DFT results

HSE06+D3(BJ) run on C5H5N3O [P-1, #2], under 2 GPa pressure (remark: without LO-TO splitting) finished: top zone-centre optical mode = 3628 1/cm
vdW-DF2 run on HfIrSi [Pnma] (remark: without LO-TO splitting) finished: top zone-centre optical mode = 361 1/cm
DFT-HSE06 run on Cr4Sn [I4/m, #87] (remark: without LO-TO splitting) finished: top zone-centre optical mode = 362 1/cm
DFT-PBEsol run on PdSnF6 [R-3m, #166] (remark: without LO-TO splitting) finished: top zone-centre optical mode = 565 1/cm
DFT-PBEsol run on Ba2MgCd4Al3 [P-4m2, #115] (remark: without LO-TO splitting) finished: top zone-centre optical mode = 238 1/cm
HSE06+D3(BJ) run on C8H6O2 [P21/c, #14] (remark: without LO-TO splitting) finished: top zone-centre optical mode = 3300 1/cm
PET-OMat-S (machine-learned potential) run on Ti4CoGa3 [Pmm2] (remark: without LO-TO splitting) finished: top zone-centre optical mode = 292 1/cm
PET-MAD-S 1.6 (machine-learned potential) run on Ag4AuSnSb2 [P-4m2, #115] (remark: without LO-TO splitting) finished: top zone-centre optical mode = 123 1/cm